DFT results

a-Si0.54N0.46 (2.782 g/cc) / r2SCAN meta-GGA (remark: a learned potential made the glass) / static relative permittivity: 11.1
amorphous Hf61Al27Zr12 oxide / r2SCAN meta-GGA (remark: a learned potential made the glass) / static relative permittivity: 17.9
a-Al0.55Si0.45O0.83N0.6 / r2SCAN with HSE06's shift (remark: a learned potential made the glass) / calculated Tauc optical gap: 5.05 eV / refractive index n at λ = 633 nm: 1.815
a-Si0.78Al0.22O1.35N0.36 / r2SCAN with HSE06's shift (remark: a learned potential made the glass) / calculated Tauc optical gap: 5.76 eV / refractive index n at λ = 633 nm: 1.624
Fe39Co38B23 metallic glass / r2SCAN meta-GGA (remark: a learned potential made the glass) / ρ: 7.757 g/cc / mean coordination number: 12.2 / bond length averaged over all bonds: 2.424 Å / formation energy E_f: -0.00285 eV per atom
a-In2O3-HfO2-Ga2O3-SnO2 (25.7 mol% SnO2, 20.9 mol% In2O3 and 14.2 mol% Ga2O3, balance HfO2) / r2SCAN with HSE06's shift (remark: a learned potential made the glass) / refractive index n at λ = 633 nm: 2.026
amorphous Zr83Hf12Si5 oxide / r2SCAN meta-GGA (remark: a learned potential made the glass) / static relative permittivity: 23.8
a-Si0.77Al0.18Y0.05O0.83N0.7 / r2SCAN meta-GGA (remark: a learned potential made the glass) / static relative permittivity: 7.47
a-TiO2-Ta2O5-BaO-Nb2O5 (19.7 mol% BaO, 12.7 mol% Ta2O5 and 2.9 mol% Nb2O5, balance TiO2) / r2SCAN+rVV10 (remark: a learned potential made the glass) / ρ: 5.266 g/cc / elastic modulus (E): 89.4 GPa / average cation CN: 6.14 / bond length averaged over all bonds: 2.175 Å / formation energy E_f: -3.27 eV per atom
a-Ge44Se32As24 / r2SCAN with HSE06's shift (remark: a learned potential made the glass; this method failed a lab check: Tauc gap, between like materials) / calculated Tauc optical gap: 0.816 eV
a-B2O3-K2O-SiO2-Al2O3 (32 mol% B2O3, 24.6 mol% K2O and 7.4 mol% Al2O3, balance SiO2) / r2SCAN with HSE06's shift (remark: a learned potential made the glass) / calculated Tauc optical gap: 6.57 eV / refractive index n at λ = 633 nm: 1.470
a-La0.89Si0.11O0.75N0.54 / r2SCAN meta-GGA (remark: a learned potential made the glass) / static relative permittivity: 27.0
amorphous Si70Ca30 oxide / r2SCAN meta-GGA (remark: a learned potential made the glass) / static relative permittivity: 6.29
amorphous Ta52Si28Hf20 oxide / r2SCAN meta-GGA (remark: a learned potential made the glass) / static relative permittivity: 12.0
a-Ge33S30Se29Si8 / r2SCAN with HSE06's shift (remark: a learned potential made the glass) / refractive index n at λ = 1550 nm: 2.587
a-SiO1.43N0.38 / r2SCAN meta-GGA (remark: a learned potential made the glass) / static relative permittivity: 4.49
amorphous In63Mg26Sn11 oxide / r2SCAN meta-GGA (remark: a learned potential made the glass) / static relative permittivity: 14.4
amorphous La2O3-doped SiO2 (4.7 mol% La2O3) / r2SCAN+rVV10 (remark: a learned potential made the glass) / ρ: 2.672 g/cc / elastic modulus (E): 69.0 GPa / average cation CN: 4.15 / bond length averaged over all bonds: 1.725 Å / formation energy E_f: -3.02 eV per atom
a-Si0.78N0.22 (2.442 g/cc) / r2SCAN+rVV10 (remark: a learned potential made the glass) / elastic modulus (E): 139 GPa / mean coordination number: 3.75 / bond length averaged over all bonds: 2.155 Å / formation energy E_f: -0.182 eV per atom / pressure (p): -1.7 GPa
amorphous Ge44Sb24Se32 / r2SCAN with HSE06's shift (remark: a learned potential made the glass; this method failed a lab check: Tauc gap, between like materials) / calculated Tauc optical gap: 0.338 eV
a-Si0.66B0.27Ba0.07O1.33N0.31 / r2SCAN with HSE06's shift (remark: a learned potential made the glass) / calculated Tauc optical gap: 5.50 eV / refractive index n at λ = 633 nm: 1.583
amorphous Si62La38 oxide / r2SCAN meta-GGA (remark: a learned potential made the glass) / static relative permittivity: 11.3
a-Se46Si29As25 / r2SCAN meta-GGA (remark: a learned potential made the glass) / static relative permittivity: 7.74
amorphous Na34Si34Al32 oxide / r2SCAN meta-GGA (remark: a learned potential made the glass) / static relative permittivity: 6.10